Calculations on an O atom (bonded to 1 Ga and 3 Zn; 2.88 Å from the defect) at an O vacancy holding one H (charge -1; as H on metal; the missing O was bonded to 1 Ga and 2 Zn; nearest metals Zn at 1.5 Å, Ga at 1.6 Å, Zn at 1.9 Å, Ga at 3.2 Å and Zn at 3.2 Å) in amorphous Ga-Zn mixed oxide with a molar Ga-to-Zn ratio of 1:2 with r2SCAN (remark: not checked against measurements; a learned potential made the glass; metals trap two of the electrons, and in HSE06 such forms are almost never as stable as charge +1; without the cell's charged background, about 0.2 eV higher per unit of positive charge; with the core hole its sign may differ) yield an initial-state O 1s binding energy relative to the average for oxygen in the defect-free film of -0.23 eV and a change in the atom's initial-state O 1s binding energy on introducing the defect of -0.01 eV.
Calculations on one impact of a neutral 50 eV Ne atom on pristine monoclinic HfO2(-111) (normal incidence, impact line 0.80 Å from an O atom 1.2 Å below the top and 1.59 Å from a Hf atom 1.2 Å below the top, slab at 0 K) with r²SCAN molecular dynamics (remark: one trajectory, not a mean) yield a final kinetic energy Ek of the atoms left behind after a 526 fs simulation of 10.57 eV, a change in potential energy ΔU at the end of the trajectory, t = 526 fs of 16.30 eV and a total energy absorbed by the damping that represents the bulk at the final time of 526 fs of 23.93 eV.
Calculations on an adatom of Cu on free-standing monolayer 1T-SnS2 with rev-vdW-DF2 (remark: at one charge the adatom has sunk in, nearly as a split interstitial; such values missed their lab check) yield a charge-state transition level (2+/+) referenced to the VBM of -0.81 eV, a charge-state transition level (2+/+) under the CBM of 2.29 eV and an ε(+2/+1) vs. vacuum of -7.75 eV.
Calculations on SiH3SiH2SiH2 adsorbed on Si-terminated PtSi(011) (axes b < a < c) precovered with 3.8 CH3 per nm² (1.58 nm² cell) with rev-vdW-DF2 (remark: this method missed its lab check on clean surfaces) yield a formation energy relative to SiH4(g) and H2(g) of -1.07 eV and a ΔΔE_ads vs. clean surface (positive = weaker binding) of -0.02 eV.
Calculations on the reaction Si-N + H2S → Si-SH + H-N of one molecule with one Si-N bond in H-containing amorphous SiOCN (11 at.% H, simulated as Si40O40N18C10H14) (one typical 1.81 Å Si–N bond, bonded neighbours: 2 O and 2 N for the target Si, 3 Si for the outgoing N, whose back-bonds lie at 106° and 127° to the bond) with rev-vdW-DF2 on r²SCAN+rVV10 geometries (remark: barely checked against measurements; the glass is a bond-switching model; probably about 0.2 eV too low, to judge by coupled cluster on molecules) yield an E(TS) − E(free molecule) − E(empty glass) of 2.02 eV and a reaction barrier measured from the molecule's most stable state beside the bond of 2.37 eV.
Calculations on thermal ALD of TiSi2 on Si/Ti-terminated C54-TiSi2(131) (axes a < b < c) from TiI4, then SiH3Cl (doses: 10 Pa for 2 s then 100 Pa for 10 s, with 5 s purges) with a mean-field microkinetic model on r²SCAN+rVV10//rev-vdW-DF2 (worse than guessing on published processes) (remark: this model missed its lab check; some by-products' volatility is assumed; saturation is unsure, as dense layers rebuild the surface; no growth of TiSi2; that may be false, as this functional puts deposition too far uphill; the outcome rests on a by-product's vapour pressure, which is very unsure) yield a net areal density of Si atoms added per cycle at 200 °C of 0.00 atoms/nm² and a net areal density of Ti atoms added per cycle at 200 °C of 0.00 atoms/nm².
With r2SCAN, we obtain for polar Pca2₁ HfO2 containing Na on 6.25% of cation sites together with compensating O-site vacancies on 4.69% of O sites (fully relaxed, one Hf30Na2O61 special quasirandom structure (SQS), single-domain, x_1 along the long axis and x_3 along P, with P referenced to fluorite) (remark: not checked against measurements; functionals disagree widely) a d33 of 0.4 pm/V and an effective thin-film piezoelectric constant d33,f, clamped in plane, along c of 0.05 pm/V.
With transition-state theory on RPBE//r²SCAN+rVV10, we obtain for the reaction N2H4(g) → N2H3* + H* (dissociative adsorption; N2H3 goes to the In rest atom and H to the In adatom) at an adatom and the nearest rest atom (bare In and bare In) on clean (2×2)-reconstructed InN(0001) with indium adatoms (surface supercell of 1.30 nm²) (remark: r2SCAN+rVV10 missed its lab check on barriers; a structure isn't fully relaxed; its electronic state is in doubt; the surface has already gained unpaired spins) a log10 of the surface reaction rate constant in s⁻¹, starting from the adsorbed state, at 400 °C of 4.3, a log10 of the surface reaction rate constant in s⁻¹, starting from the adsorbed state, at 550 °C of 6.0 and a log10 of the surface reaction rate constant in s⁻¹, starting from the adsorbed state, at 700 °C of 7.1.
With HSE06 on r²SCAN geometries, we obtain for an In atom (bonded to 7 O at 2.07 to 2.47 Å) in amorphous In-Ga mixed oxide with a molar In-to-Ga ratio of 2:1 (pristine, quenched model 8) (remark: such values missed their lab check, which had only other elements; a learned potential made the glass; the sign means little, as η is near 1) a C_Q(¹¹⁵In) of -261 MHz.
Calculations on an In atom (bonded to 5 O; 3.43 Å from the defect) at an O vacancy (charge 0; the missing O was bonded to 1 In and 2 Ga; nearest metals Ga at 1.5 Å, In at 1.6 Å, Ga at 2.6 Å, Ga at 3.3 Å and In at 3.4 Å) in amorphous In-Ga oxide (In:Ga = 1:1) with LAK on r²SCAN geometries (remark: such values missed their lab check, which had only other elements; a learned potential made the glass; the sign means little, as η is near 1) yield a C_Q(¹¹⁵In) of -231 MHz.
Calculations on one H2O molecule incorporated in a-Ga2O3 (intact or as two OH groups) (average over sites bordering voids, Fermi level at the conduction band minimum, vs water vapour) with HSE06 (relaxed in HSE06) (remark: a learned potential made the glass; not checked against measurements, and a related check on crystals missed; without dispersion) yield an E_f at q = 0, two OH groups of -0.76 eV and a formation enthalpy, charge 0, molecule intact of -0.33 eV.
Calculations on polar orthorhombic (Pca21) HfO2 with Mg on 6.25% of the cation sites and compensating vacancies on 3.12% of the O sites ((111) film at 0% biaxial strain, one quasi-random Hf30Mg2O62 cell, uniform polarization reversal with oxygen crossing the cation planes, through Pbcm) with PBEsol (remark: the same calculation in r2SCAN+rVV10 missed its lab check; real films switch at far lower fields) yield an ideal coercive field from the steepest point of the switching energy profile, forward of 21.4 MV/cm and an intrinsic coercive field from the maximum slope of the switching path, backward of 18.0 MV/cm.
With r2SCAN, we obtain for Pca2₁ ZrO2 with Si on 3.12% and Ce on 3.12% of the cation sites (no applied stress, one quasirandom Zr30SiCeO64 supercell, single-domain homogeneous reversal by way of the T phase (P4_2/nmc)) (remark: not checked against measurements; probably an upper bound) an activation barrier for ferroelectric switching of 4.3 meV per formula unit.
Calculations on an O atom (bonded to 1 Ga and 2 Zn at 1.79 to 2.01 Å) in amorphous Ga-Zn mixed oxide with a molar Ga-to-Zn ratio of 1:1 (pristine, quenched model 6) with r2SCAN (remark: such values missed their lab check; a learned potential made the glass; the sign means little, as η is near 1) yield a ¹⁷O quadrupolar coupling constant C_Q of 4.65 MHz and an asymmetry parameter of the nuclear quadrupole interaction of 0.92.
With RPBE//rev-vdW-DF2, we obtain for HCOOH adsorbed on a (110) molybdenum surface already carrying 2.3 ethylcyclopentadienyl ligands per square nanometer (A = 1.75 nm²) (remark: the same calculation in rev-vdW-DF2 missed its lab check on clean surfaces; the clean surface's cell may differ in width) a ΔΔE_ads vs. clean surface (positive = weaker binding) of 0.25 eV.
With HSE06 on r²SCAN geometries, we obtain for an H atom (neighbours In at 1.76 Å (which has 4 O), Zn at 1.93 Å (3 O); nearest O at 2.67 and 2.92 Å) at an O vacancy holding one H (charge 0; as H on metal; the missing O was bonded to 1 In, 1 Ga and 1 Zn; nearest metals In at 2.1 Å, Zn at 2.1 Å, Ga at 3.0 Å, Ga at 3.5 Å and Zn at 3.7 Å) in InGaZnO4 in a low-density amorphous state at 4.75 g/cm³ (remark: a learned potential made the glass; this form is never the stable one in HSE06) a s-projected atomic spin population (PAW sphere) of 0.001 electrons.